Simulation summary

Q: What does r²SCAN give for BiPd2Gd5 (space group I4/mcm, No. 140)?
A: The crystal density is 9.25 g cm⁻³, the decomposition energy ΔE_d (compound minus competing phases) is 27 meV per atom, the cohesive energy of the solid is 4.53 eV/atom and the total density of states (TDOS) at E_F is 0.96 per eV per atom.

Task: estimate the r2SCAN+rVV10 result for RbZn2Sb2 (space group I4/mmm).
Answer: crystal density 5.42 g cm⁻³, decomposition energy ΔE_d (compound minus competing phases) -8 meV per atom, cohesive energy of the solid 2.29 eV/atom and total density of states (TDOS) at E_F 0.20 per eV per atom

Task: estimate the r²SCAN result for NiCaSi (space group Pnma, No. 62) (no spin).
Answer: crystal density 3.68 g cm⁻³, cohesive energy of the solid 4.32 eV/atom and total density of states (TDOS) at E_F 0.49 per eV per atom

Task: estimate the r²SCAN result for PmZnSbO (space group P4/nmm).
Answer: crystal density 7.06 g cm⁻³ and decomposition energy ΔE_d (compound minus competing phases) -34 meV per atom

Q: What does r²SCAN give for AlScYb4Si4 (space group P4/m, No. 83)?
A: The crystal density is 6.87 g cm⁻³, the decomposition energy ΔE_d (compound minus competing phases) is 51 meV per atom, the cohesive energy of the solid is 4.11 eV/atom and the total density of states (TDOS) at E_F is 0.96 per eV per atom.

Task: estimate the r2SCAN+D4 result for PtIBr (space group P3m1, No. 156).
Answer: crystal density 7.05 g cm⁻³

Task: estimate the r2SCAN+rVV10 result for Cs2AgCuF8 (space group Immm).
Answer: crystal density 4.82 g cm⁻³, decomposition energy ΔE_d (compound minus competing phases) 36 meV per atom and cohesive energy of the solid 3.40 eV/atom

Q: What does PBE give for B2 AgLi?
A: The crystal density is 5.95 g cm⁻³, the decomposition energy ΔE_d (compound minus competing phases) is -35 meV per atom, the cohesive energy of the solid is 2.29 eV/atom and the total density of states (TDOS) at E_F is 0.29 per eV per atom.
As measured, it has a density of 5.99 g/cm³ (CsCl type).

Q: What does r²SCAN give for Na4TeO5 (space group P-1, No. 2)?
A: The crystal density is 4.10 g cm⁻³, the decomposition energy ΔE_d (compound minus competing phases) is -82 meV per atom and the cohesive energy of the solid is 3.78 eV/atom.

Q: What does r2SCAN+U+rVV10 give for TcMoCl7 (space group P2_1/c, No. 14)?
A: The crystal density is 3.40 g cm⁻³.

Task: estimate the LDA result for NbSiSe4Br4 (space group P-1, No. 2).
Answer: crystal density 4.54 g cm⁻³

Task: estimate the r²SCAN result for NaMnInS3 (space group P63mc).
Answer: crystal density 3.79 g cm⁻³, decomposition energy ΔE_d (compound minus competing phases) 8 meV per atom and cohesive energy of the solid 3.70 eV/atom

Task: estimate the r2SCAN+rVV10 result for VRuBaF9 (space group R3m, No. 160).
Answer: crystal density 3.90 g cm⁻³, decomposition energy ΔE_d (compound minus competing phases) 181 meV per atom and cohesive energy of the solid 4.71 eV/atom

Q: What does r²SCAN give for AuPdHf (space group P4/nmm, No. 129)?
A: The crystal density is 15.18 g cm⁻³, the cohesive energy of the solid is 5.42 eV/atom and the total density of states (TDOS) at E_F is 0.31 per eV per atom.

Q: What does r²SCAN give for Ta3Si (space group I-4, No. 82)?
A: The crystal density is 14.09 g cm⁻³, the decomposition energy ΔE_d (compound minus competing phases) is 27 meV per atom, the cohesive energy of the solid is 7.59 eV/atom and the total density of states (TDOS) at E_F is 0.52 per eV per atom.
When Ta3Si (PTi3 type, P42/n) is measured, the density is 14.11 g/cm³.

Task: estimate the r²SCAN result for Mn2Cu2SbP (space group P4mm).
Answer: crystal density 6.30 g cm⁻³, cohesive energy of the solid 3.51 eV/atom and total density of states (TDOS) at E_F 0.053 per eV per atom